Simulation summary

compound & symmetry & system & method & remark & result \\
\hline
In4AgAu7Bi2Sb2 & Cm, monoclinic & - & r²SCAN & doubtful: the cell and its end members may not have kept one structure & energy of mixing ΔE_mix (reference states: In2Au4BiSb and In2Ag4BiSb, both in space group Amm2) -0.264 meV/atom \\
gamma-InSe & R3m & Pd substituting for Se (site 1 of 2), 12.5% Pd & r²SCAN+rVV10 & - & cell length a 3.978 angstrom; c 23.97 angstrom; mean distance between the dopant and its 3 nearest neighbours 2.665 angstrom; volumetric strain based on volume per atom -7.002 % \\
TiW2MoAl12 & Pmm2 & neutral Al vacancy (site 1 of 8), 32-atom cell, from the pure elements & r²SCAN & - & energy of formation 0.35 eV \\
ScNb2B6 & P-31m, trigonal & - & r²SCAN & - & density of states within about 0.4 eV of the Fermi energy 0.218 states/eV per atom \\